DFT results

| Formula | Space group | Functional | Calculated density [g cm⁻³] | ΔE vs. competing phases [meV atom⁻¹] |
|---|---|---|---|---|
| rhodium tungsten oxide Rh$_2$WO$_6$ | P4$_2$/mnm, no. 136 | r²SCAN+U | 8.30 | -3 |